r2SCAN with HSE06 band edges gives the Si vacancy in MgCa2Li4Si2N6 (C2/m) (in the growth that favours it most) an energy of formation for net charge +4 with the electron chemical potential at the VBM of 1.81 eV, an energy of formation for net charge +2 with the electron chemical potential at the VBM of 1.17 eV, an energy of formation for net charge +1 with the electron chemical potential at the VBM of 2.98 eV, an energy of formation for net charge -1 with the electron chemical potential at the VBM of 7.31 eV, an energy of formation for net charge -2 with the electron chemical potential at the VBM of 8.74 eV and an energy of formation for net charge -3 with the electron chemical potential at the VBM of 10.65 eV.
r2SCAN with HSE06 band edges predicts that Li substituting for Mg in Mo3Mg2O8 (P6_3mc) (site 2b at 1/3 2/3 0, in the growth that favours it most) (remark: further charges may be stable) has an energy of formation for net charge 0 with the electron chemical potential at the VBM of 0.91 eV and an energy of formation for net charge -1 with the electron chemical potential at the VBM of 1.97 eV.
r2SCAN with HSE06 band edges gives the O vacancy in TaMgLaSrO6 (Pc) (site 2a at 0.0 0.48 0.79, in the growth that favours it most) an energy of formation for net charge +2 with the electron chemical potential at the VBM of -6.23 eV, an energy of formation for net charge +1 with the electron chemical potential at the VBM of -2.69 eV, an energy of formation for net charge 0 with the electron chemical potential at the VBM of 1.64 eV, an energy of formation for net charge -1 with the electron chemical potential at the VBM of 6.74 eV and an energy of formation for net charge -2 with the electron chemical potential at the VBM of 12.50 eV.
r2SCAN with HSE06 band edges gives interstitial H in Ba3CdTa2O9 (P-3m1) (in the growth that favours it most) an energy of formation for net charge +1 with the electron chemical potential at the VBM of -1.72 eV and an energy of formation for net charge -1 with the electron chemical potential at the VBM of 6.21 eV.
r2SCAN with HSE06 band edges gives O vacancy in zircon-type ScPO4 (I41/amd) (in the growth that favours it most) an energy of formation for net charge +2 with the electron chemical potential at the VBM of -4.38 eV, an energy of formation for net charge +1 with the electron chemical potential at the VBM of -1.25 eV, an energy of formation for net charge 0 with the electron chemical potential at the VBM of 1.31 eV and an energy of formation for net charge -2 with the electron chemical potential at the VBM of 14.97 eV.
r2SCAN+rVV10 with HSE06 band edges predicts that the Te vacancy in SnCdCu2TeSe3 (Cm) (in the growth that favours it most) (remark: further charges may be stable) has an energy of formation for net charge 0 with the electron chemical potential at the VBM of 1.37 eV.
r2SCAN+rVV10 with HSE06 band edges gives Sb on Se's site in Rb4Th2(P2Se6)3 (P-1) (site 2i at 0.11 0.27 0.83, in the growth that favours it most) an energy of formation for net charge +1 with the electron chemical potential at the VBM of 0.69 eV, an energy of formation for net charge 0 with the electron chemical potential at the VBM of 1.83 eV and an energy of formation for net charge -1 with the electron chemical potential at the VBM of 3.10 eV.
r2SCAN with HSE06 band edges gives interstitial Li in CoAgO2 (P6_3/mmc) (in the growth that favours it most) (remark: further charges may be stable) an energy of formation for net charge +1 with the electron chemical potential at the VBM of 0.90 eV.
r2SCAN+rVV10 with HSE06 band edges gives Mn substituting for Al in AlAgTeSe (I2_12_12_1) (in the growth that favours it most) (remark: further charges may be stable) an energy of formation for net charge -1 with the electron chemical potential at the VBM of 1.44 eV.
r2SCAN with HSE06 band edges gives La substituting for Sr in Ruddlesden–Popper Ti2Sr3O7 (site 4e at 0 0 0.18, in the growth that favours it most) (remark: Its formation energy is below zero at every Fermi level, so either the crystal takes up this defect in bulk, or a competing phase that would limit it isn't listed) an energy of formation for net charge +1 with the electron chemical potential at the VBM of -3.65 eV and an energy of formation for net charge 0 with the electron chemical potential at the VBM of -0.21 eV.
r2SCAN with HSE06 band edges gives interstitial H in Si-I (in the growth that favours it most) (remark: further charges may be stable) an energy of formation for net charge +1 with the electron chemical potential at the VBM of 1.49 eV, an energy of formation for net charge 0 with the electron chemical potential at the VBM of 2.36 eV and an energy of formation for net charge -1 with the electron chemical potential at the VBM of 3.17 eV.
r2SCAN with HSE06 band edges gives N on Si's site in hexagonal WSi2 (P6222) (in the growth that favours it most) an energy of formation for net charge -3 with the electron chemical potential at the VBM of 4.77 eV.